DFT results

CCSD(T)//ωB97X-D3(BJ) predicts that gaseous Rh(O)H (name: hydridooxorhodium) (remark: not checked against measurements; a ground state's spin is unsure) has an adiabatic electron affinity of 1.88 eV and a vertical electron detachment energy of the anion of 1.94 eV.
B2GP-PLYP-D3(BJ)//ωB97X-D3(BJ) predicts that gaseous TeO2F2 (name: difluorodioxotellurium) has an adiabatic electron affinity of 3.29 eV.
r²SCAN-D4//ωB97X-D3(BJ) gives gaseous OsCp (name: (cyclopentadienyl)osmium) (remark: not checked against measurements; a structure keeps a stray imaginary mode; a ground state's spin is unsure) an adiabatic electron affinity of 0.84 eV.
r²SCAN-D4//ωB97X-D3(BJ) predicts that gaseous GaCl(NH3) (name: amminechlorogallium) (remark: not checked against measurements; the ion is at best metastable; a dipole-bound anion wouldn't show in this basis) has an adiabatic electron affinity (optimised anion fragmented but still loosely held together) of 0.13 eV.
CCSD(T)//ωB97X-D3(BJ) predicts that gaseous GaMe3(AsH3) (name: (arsine)trimethylgallium) (remark: not checked against measurements; the ion is at best metastable; a dipole-bound anion wouldn't show in this basis) has an adiabatic electron affinity of -0.03 eV.
CCSD(T)//ωB97X-D3(BJ) gives gaseous Mo(NH3) (name: amminemolybdenum) (remark: not checked against measurements; a ground state's spin is unsure; the ion is at best metastable) an adiabatic electron affinity of 0.45 eV.
r²SCAN-D4//ωB97X-D3(BJ) predicts that gaseous IrCp(py) (name: (cyclopentadienyl)(pyridine)iridium) (remark: not checked against measurements; the ion is at best metastable; a dipole-bound anion wouldn't show in this basis) has an AEA (anion rearranges) of 0.24 eV.
B2GP-PLYP-D3(BJ)//ωB97X-D3(BJ) predicts that gaseous SiEt2Cl2 (name: dichlorodiethylsilane) (remark: the ion is at best metastable) has an adiabatic electron affinity of -0.13 eV.
ωB97M-V//ωB97X-D3(BJ) gives gaseous CH3CH2N(CH2CH2)CH2CH3 (remark: not checked against measurements) an adiabatic electron affinity of 0.29 eV.
ωB97M-V//ωB97X-D3(BJ) predicts that gaseous CH3NHCNCH3 (remark: not checked against measurements) has an adiabatic electron affinity of 0.88 eV.
PBE0-D3(BJ)//ωB97X-D3(BJ) gives gaseous AlMeCl2 (name: dichloro(methyl)aluminium) (remark: not checked against measurements) an adiabatic electron affinity of 0.89 eV and a vertical electron detachment energy of the anion of 1.98 eV.
ωB97M-V//ωB97X-D3(BJ) predicts that gaseous MoO(NEtMe) (name: (ethylmethylamido)oxomolybdenum) (remark: not checked against measurements) has an adiabatic electron affinity of 0.84 eV.
ωB97M-V//ωB97X-D3(BJ) predicts that gaseous SiFClBr2 (name: dibromochlorofluorosilane) (remark: not checked against measurements) has an adiabatic electron affinity of 0.98 eV and a vertical electron detachment energy of the anion of 2.84 eV.
ωB97M-V//ωB97X-D3(BJ) predicts that gaseous AlH3(OH2) (name: aquatrihydridoaluminium) (remark: not checked against measurements; the ion is at best metastable; a dipole-bound anion wouldn't show in this basis) has an adiabatic electron affinity (optimised anion fragmented but still loosely held together) of -0.11 eV.
ωB97M-V//ωB97X-D3(BJ) gives gaseous (CH3)2CHNC(CH3)NH (remark: not checked against measurements) an adiabatic electron affinity of 1.97 eV.
r²SCAN-D4//ωB97X-D3(BJ) gives gaseous W(CO)2(NO) (name: dicarbonyl(nitrosyl)tungsten) (remark: not checked against measurements; a ground state's spin is unsure) an adiabatic electron affinity of 1.96 eV and a vertical electron detachment energy of the anion of 2.25 eV.
r²SCAN-D4//ωB97X-D3(BJ) gives gaseous RuCpH(CO)2 (name: dicarbonyl(cyclopentadienyl)hydridoruthenium) (remark: not checked against measurements; the ion is at best metastable; a dipole-bound anion wouldn't show in this basis) an adiabatic electron affinity of 0.31 eV.
PBE0-D3(BJ)//ωB97X-D3(BJ) gives gaseous SeF6 (name: selenium hexafluoride) (remark: this method's mean absolute error is over its lab check's limit) an adiabatic electron affinity of 3.42 eV.
r²SCAN-D4//ωB97X-D3(BJ) gives gaseous C5F12 (name: perfluoropentane) (remark: not checked against measurements) an EA_ad (anion greatly elongated) of 0.41 eV and a vertical electron detachment energy of the strongly stretched anion of 3.12 eV.
B2GP-PLYP-D3(BJ)//ωB97X-D3(BJ) gives gaseous AsH2(OH) (name: hydroxyarsine) (remark: not checked against measurements; more diffuse functions might bind the anion more; the ion is at best metastable) an adiabatic electron affinity of -0.42 eV and a vertical electron detachment energy of the anion of 0.16 eV.
PBE0-D3(BJ)//ωB97X-D3(BJ) predicts that gaseous PtMe2(cod) (name: (1,5-cyclooctadiene)dimethylplatinum) (remark: not checked against measurements; more diffuse functions might bind the anion more; the ion is at best metastable; a dipole-bound anion wouldn't show in this basis) has an adiabatic electron affinity of -0.15 eV.
ωB97M-V//ωB97X-D3(BJ) predicts that gaseous In(OMe) (name: methoxoindium) (remark: not checked against measurements; more diffuse functions might bind the anion more) has an adiabatic electron affinity of 0.11 eV and a vertical electron detachment energy of the anion of 0.17 eV.
ωB97M-V//ωB97X-D3(BJ) predicts that gaseous GaH2(NHMe) (name: dihydrido(methylamido)gallium) (remark: not checked against measurements; the ion is at best metastable) has an adiabatic electron affinity of -0.16 eV and a vertical electron detachment energy of the anion of 0.61 eV.
ωB97M-V//ωB97X-D3(BJ) predicts that gaseous As(OEt)3 (name: triethoxyarsine) (remark: not checked against measurements; the ion is at best metastable) has an adiabatic electron affinity of -0.27 eV and a vertical electron detachment energy of the anion of 1.93 eV.